Within GGA-PBEsol, GaSc₂YN₄ (I4/mmm, #139) is found to have a bulk modulus of 195 GPa.